amorphous Ge0.9Ca0.1O1.9 on Si3Ge by dielectric-dependent PBE0 (remark: a learned potential made the glass; this method failed its lab check) -> calculated band-gap energy of the gate insulator 6.386 eV